Within r2SCAN, ReV4 (R-3m, no. 166) is found to have a V 3d PDOS at E_F (states/eV/V atom) of 1.14 and a Re 5d PDOS at E_F (states/eV/Re atom) of 0.30.